DFT results

DFT-PBE predicts that ZrOs (Pm-3m) has an electronic density of states near the Fermi level (within about 0.2 eV) of 0.200 states/eV per atom and an average Fermi velocity of 9.122 10⁵ m/s.
DFT-PBE gives SrPdCdGa2 (P4/nmm) (remark: doubtful) an electronic density of states near the Fermi level (within about 0.2 eV) of 0.494 states/eV per atom.
DFT-PBEsol predicts that CuAl(10-10) (R-3m) (film 4.0 angstroms in thickness) has an electronic density of states near the Fermi level (within about 0.2 eV) of 0.475 states/eV per atom.
RPBE gives Cu2AsBr(11-20) (P3m1) (film 8.9 angstroms in thickness) an electronic density of states near the Fermi level (within about 0.2 eV) of 0.531 states/eV per atom.